DFT (r2SCAN) predicts that the (111) Ga3Zr2 surface (Fdd2, no. 43) (Zr-terminated, with Ga beneath) has a work function of 3.71 eV.

r2SCAN+U gives the (001) O6SrW2 surface (C2/m, no. 12) (terminated by half a plane of Sr, with 3 O beneath) a surface energy of 0.79 J/m².

r2SCAN+U predicts that the (001) AgFeO7V2 surface (P-1, no. 2) (O-terminated, with Ag beneath) has a moment within spheres of topmost atoms (Fe) of 3.92 μB.

DFT (r2SCAN) predicts that the (10-10) BPt2Y surface (P6222, no. 180) (terminated by half a plane of YB, with 2 Pt beneath) has a surface energy of 1.95 J/m².

DFT (r2SCAN) predicts that the (221) surface of Pd3Zn5 (Cmmm) (ending in PdZn over PdZn3) has a work function of 4.69 eV.

DFT (r2SCAN) predicts that a small hole polaron in AgSbF6 (silver(I) hexafluoroantimonate) (Ia-3, no. 206) has a trapping energy of 0.94 eV, a level above valence band of 2.00 eV, a distortion energy of 1.06 eV and a hopping barrier of 0.25 eV.

r2SCAN with HSE06 band edges predicts that Al on the Si site (Al_{Si}) in Ba2N8Si5 (Pmn21, no. 31) (4b (0.25 0.66 0.19), allowed μ_i giving the lowest defect E_form) has a formation energy with Fermi level in mid gap of 0.33 eV.

r2SCAN+rVV10 predicts that the (100) HgRb2SnTe4 surface (I-42m, no. 121) (terminated by 2 Te, with Rb2HgSn beneath) has a surface energy of 0.31 J/m².

hybrid DFT (HSE06) predicts that the Ge-Ti pair (Ge_{Zr}–Ti_{Zr}) in monoclinic zirconium(IV) oxide (P21/c, no. 14) (remark: the host may rearrange around Ge_Zr–Ti_Zr(+2); the host may rearrange around Ti_Zr(+2)) has a binding energy (positive if they attract) (Fermi level at the host's own trapped hole's level) of 0.26 eV.

r2SCAN+rVV10 gives the (100) As2SSe2 surface (C2/m, no. 12) (Se-terminated, with As beneath) a tensile surface stress averaged over directions of 0.1 N/m.

DFT (r2SCAN) gives the (110) surface of Sr6Mg23 (Fm-3m) (ending in 2 Sr over half a plane of Mg and 2 Mg) a tensile surface stress averaged over directions of 0.3 N/m.

r2SCAN with HSE06 band edges gives antisite Sr on the Li sublattice (Sr_{Li}) in Li4P2Sr (R-3m, no. 166) (Wyckoff 6c, x = 0, y = 0, z = 0.43, in the chemical potential limit that most favors the defect) a formation energy with Fermi level in mid gap of 0.88 eV.